Simulation summary

formula	symmetry	case	theory	result
Au3TaTe4	P-43m	-	r2SCAN+rVV10	net moment 0.0 μB/atom
Y2GeO5	No. 12	temperature: 300, mass of: Ge, mass: 195.0	Boltzmann equation in PET-MAD, on a structure that the potential relaxed and DFT didn't, with Ge's mass set to 195	mean lattice thermal conductivity at 300 K by the Boltzmann equation in a learned potential, with one element's mass changed 10.67 W/(m K); lattice thermal conductivity in its best direction at 300 K by the Boltzmann equation in a learned potential, with one element's mass changed 13.72 W/(m K); lattice thermal conductivity in its worst direction at 300 K by the Boltzmann equation in a learned potential, with one element's mass changed 7.00 W/(m K); ratio of the best direction's lattice thermal conductivity to the worst's at 300 K by the Boltzmann equation in a learned potential, with one element's mass changed 1.96; mean lattice thermal conductivity with one isotope of each element at 300 K by the Boltzmann equation in a learned potential, with one element's mass changed 10.94 W/(m K); mean width of the phonons, as a share of their frequency, at 300 K by the Boltzmann equation in a learned potential, with one element's mass changed 1.72 %
Bi4Ra3O12	No. 65	-	PBEsol	energy of formation -1.6 eV/atom
KSr2BiTi4O12	Pmm2	-	r²SCAN	net moment 0.0 μB/atom